r2SCAN predicts that PtAl2 (space group Fm-3m) (fluorite-type structure, in tension along [210], other stresses relaxed) (remark: past the first instability in r2SCAN) has a bond length d of the most stretched Al–Al pair at a tensile strain of 10% of 3.246 angstrom, a bond length d of the most stretched Al–Al pair at a tensile strain of 12.5% of 3.331 angstrom, a bond length d of the most stretched Al–Al pair at a tensile strain of 15% of 3.408 angstrom, a bond length d of the most stretched Al–Al pair at a tensile strain of 17.5% of 3.483 angstrom, a bond length d of the most stretched Al–Al pair at a tensile strain of 20% of 3.559 angstrom and a bond length d of the most stretched Al–Al pair at a tensile strain of 22.5% of 3.631 angstrom.
r2SCAN gives Al3Sc (space group Pm-3m) (L12 structure, in shear on (001) along [110], other stresses relaxed) an Al–Al distance for the most elongated Al–Al neighbor pair under 0% shear strain of 2.887 angstrom, an Al–Al distance for the most elongated Al–Al neighbor pair under 1.4% shear strain of 2.902 angstrom, an Al–Al distance for the most elongated Al–Al neighbor pair under 3.5% shear strain of 2.925 angstrom, an Al–Al distance for the most elongated Al–Al neighbor pair under 7% shear strain of 2.968 angstrom, an Al–Al distance for the most elongated Al–Al neighbor pair under 10.5% shear strain of 3.016 angstrom and an Al–Al distance for the most elongated Al–Al neighbor pair under 14% shear strain of 3.069 angstrom.